Simulation summary

[r2SCAN+SOC] tetragonal InAl₈ (I4/mmm, No. 139), (001) surface, 4.0 Å thick film: surface energy = 0.92 J/m²
[PBEsol+DMFT] Mn2SnS4 (Cmmm), P substituting for S (5-fold site), 1 in 16: largest lasting moment of a d shell in the paramagnet = 4.769 μB, largest instantaneous moment of a d shell = 4.793 μB